DFT results

DD-PBE0 on HSE06 geometries run on 4H-SiC in P63mc, Al on Si's site next to Cl on C's site, 4H polytype, charge +1, spin 1/2, on the hexagonal site of C and the hexagonal site of Si, about Cs symmetry, nucleus: Si with 4 C at 1.88 to 1.90 Å and 1 Si at 2.62 Å, 2.62 Å from the atom with the most spin, mean of 2 alike finished: net spin within the atom's Voronoi cell = 0.049 electrons
r²SCAN on HSE06 geometries run on c-silicon, Au-Li pair (Au_Si–Li_i), charge 0, spin 1, about C3v symmetry, nucleus: Si with 4 Si at 2.35 to 2.36 Å, 3.84 Å from the atom with the most spin, mean of 6 alike (remark: the ground state is unsure) finished: net spin within the atom's Voronoi cell = 0.034 electrons
DD-PBE0 on HSE06 geometries run on monoclinic HfO2 in P21/c, W on Hf's site next to a vacancy of O, charge +1, spin 1/2, on the O site with 4 Hf at a mean 2.20 Å, about C1 symmetry, nucleus: Hf with 7 O at 2.03 to 2.25 Å, 3.34 Å from the atom with the most spin finished: net spin within the atom's Voronoi cell = 0.001 electrons
DD-PBE0 on HSE06 geometries run on cubic yttrium oxide, F-Ge pair (FO–GeY), charge -1, spin 1/2, on the Y site with 6 O at a mean 2.28 Å, about C1 symmetry, nucleus: Y with 6 O at 2.28 to 2.32 Å, 3.29 Å from the atom with the most spin finished: net spin within the atom's Voronoi cell = 0.051 electrons
DD-PBE0 on HSE06 geometries run on beta-gallium oxide, Li-Ti pair (LiGa–TiGa), charge 0, spin 1/2, on the Ga site with 4 O at a mean 1.84 Å and the Ga site with 6 O at a mean 2.00 Å, about C1 symmetry, nucleus: Ga with 4 O at 1.83 to 1.86 Å, 3.31 Å from the atom with the most spin finished: net spin within the atom's Voronoi cell = -0.002 electrons
DD-PBE0 on HSE06 geometries run on GaP, technetium on the gallium site, charge -1, spin 1/2, about C3v symmetry, nucleus: Ga with 4 P at 2.34 to 2.36 Å, 3.79 Å from the atom with the most spin, mean of 3 alike finished: net spin within the atom's Voronoi cell = 0.006 electrons
PBEsol on HSE06 geometries run on bixbyite indium oxide in Ia-3, Hg atom occupying an In lattice site (HgIn), charge 0, spin 1/2, on the In site with 6 O at a mean 2.19 Å, about C2 symmetry, nucleus: Hg with 4 O at 2.13 to 2.25 Å, part of the defect, 2.13 Å from the atom with the most spin finished: net spin within the atom's Voronoi cell = 0.209 electrons
r²SCAN on HSE06 geometries run on α-quartz silica, Al-Li pair (Al_Si–Li_i), charge -1, spin 1/2, about C1 symmetry, nucleus: Al with 4 O at 1.70 to 1.76 Å and 1 Li at 2.56 Å, part of the defect, 5.06 Å from the atom with the most spin (remark: this charge is never the stable one) finished: net spin within the atom's Voronoi cell = 0.000 electrons
DD-PBE0 on HSE06 geometries run on HZO in Pc, Sr-Ti pair (SrHf–TiHf), polar orthorhombic phase, Hf and Zr in alternate (001) planes, charge -1, spin 1/2, about C1 symmetry, nucleus: Hf with 7 O at 2.03 to 2.27 Å, 2.08 Å from the atom with the most spin (remark: this charge is never the stable one) finished: net spin within the atom's Voronoi cell = -0.013 electrons
DD-PBE0 on HSE06 geometries run on alpha-alumina in R-3c, C-Y pair (CO–YAl), charge -1, spin 1/2, about C1 symmetry, nucleus: Y with 5 O at 2.07 to 2.29 Å and 1 C at 2.20 Å, part of the defect, 2.2 Å from the atom with the most spin finished: net spin within the atom's Voronoi cell = 0.070 electrons
HSE06 hybrid DFT run on diamond-cubic Ge in Fd-3m, C on Ge's site next to N on Ge's site, at the measured lattice, charge -2, spin 1/2, about C1 symmetry, nucleus: Ge with 3 Ge at 2.49 to 2.53 Å, with the most spin (remark: probably depends on the cell's size) finished: net spin within the atom's Voronoi cell = 0.204 electrons, s contribution to the site's PAW-sphere spin magnetisation = 0.056 electrons, net p-electron spin within the atom's projector augmented-wave sphere = 0.079 electrons
r²SCAN on HSE06 geometries run on carbon in Fd-3m, B-O pair (BC–OC), charge 0, spin 1/2, about Cs symmetry, nucleus: C with 3 C at 1.48 Å, with the most spin finished: net spin within the atom's Voronoi cell = 0.678 electrons
DD-PBE0 on HSE06 geometries run on hexagonal La2O3 in P-3m1, F on O's site next to N on O's site, charge -1, spin 1/2, on the O site with 6 La at a mean 2.73 Å and the O site with 4 La at a mean 2.39 Å, about Cs symmetry, nucleus: La with 6 O at 2.37 to 2.97 Å and 1 N at 2.40 Å, 3.82 Å from the atom with the most spin (remark: this charge is never the stable one; the defect's images may have set the spin's place) finished: net spin within the atom's Voronoi cell = 0.091 electrons
PBEsol on HSE06 geometries run on monoclinic zirconia in P21/c, Te atom occupying an O lattice site (TeO), charge +1, spin 1/2, on the O site with 3 Zr at a mean 2.09 Å, about C1 symmetry, nucleus: Te with 2 O at 2.40 to 2.64 Å and 4 Zr at 2.60 to 2.96 Å, part of the defect and with the most spin (remark: this charge is never the stable one) finished: net spin within the atom's Voronoi cell = 0.403 electrons
DD-PBE0 on HSE06 geometries run on MgO in Fm-3m, Os on Mg's site, charge +1, spin 1/2, about D4h symmetry, nucleus: Os with 6 O at 2.07 to 2.14 Å, part of the defect and with the most spin finished: net spin within the atom's Voronoi cell = 0.796 electrons
PBEsol on HSE06 geometries run on cubic indium phosphide in F-43m, Si-vacancy pair (SiIn–VIn), charge -1, spin 1/2, about C1 symmetry, nucleus: P with 4 In at 2.56 to 2.60 Å, 4.05 Å from the atom with the most spin finished: net spin within the atom's Voronoi cell = 0.046 electrons
DD-PBE0 on HSE06 geometries run on rutile tin dioxide, Nb-Zn pair (NbSn–ZnSn), charge +1, spin 1, about C1 symmetry, nucleus: Sn with 6 O at 2.02 to 2.20 Å, 4.93 Å from the atom with the most spin finished: net spin within the atom's Voronoi cell = -0.006 electrons
r²SCAN on HSE06 geometries run on zinc-blende GeSi, Ga-H pair (Ga_Si–H_i), an ordered alloy, charge -1, spin 1/2, about Cs symmetry, nucleus: Ge with 1 H at 1.72 Å, 2 Si at 2.36 Å and 1 Ga at 2.40 Å, 3.29 Å from the atom with the most spin (remark: this charge is never the stable one; probably depends on the cell's size) finished: net spin within the atom's Voronoi cell = 0.128 electrons
PBEsol on HSE06 geometries run on β-Si3N4 in P63/m, C on N's site next to Si on N's site, charge -1, spin 1/2, on the N site with 3 Si at a mean 1.73 Å and the N site with 3 Si at a mean 1.73 Å, about C1 symmetry, nucleus: Si with 3 N at 1.73 to 1.74 Å and 1 Si at 2.19 Å, 3.55 Å from the atom with the most spin (remark: this charge is never the stable one) finished: net spin within the atom's Voronoi cell = 0.020 electrons
DD-PBE0 on HSE06 geometries run on wurtzite AlN in P63mc, Cd on Al's site, charge +1, spin 1, about C1 symmetry, nucleus: Cd with 4 N at 2.08 to 2.23 Å, part of the defect, 2.2 Å from the atom with the most spin finished: net spin within the atom's Voronoi cell = 0.102 electrons
DD-PBE0 on HSE06 geometries run on zinc-blende gallium arsenide, Be-vacancy pair (BeGa–VAs), charge -1, spin 1/2, about Cs symmetry, nucleus: Ga with 4 As at 2.45 to 2.46 Å, 4.14 Å from the atom with the most spin (remark: this charge is never the stable one) finished: net spin within the atom's Voronoi cell = 0.025 electrons
r²SCAN on HSE06 geometries run on sinoite (disilicon dinitride oxide), Ni atom occupying a Si lattice site (NiSi), charge +1, spin 5/2, about C1 symmetry, nucleus: Ni with 1 O at 1.75 Å and 3 N at 1.85 to 1.89 Å, part of the defect and with the most spin finished: net spin within the atom's Voronoi cell = 1.947 electrons
r²SCAN on HSE06 geometries run on wurtzite GaN in P63mc, B on Ga's site next to Fe on Ga's site, charge +1, spin 3, about C1 symmetry, nucleus: Fe with 4 N at 1.94 to 2.06 Å, part of the defect and with the most spin (remark: a state with opposed spins is lower; not HSE06's ground state) finished: net spin within the atom's Voronoi cell = 4.005 electrons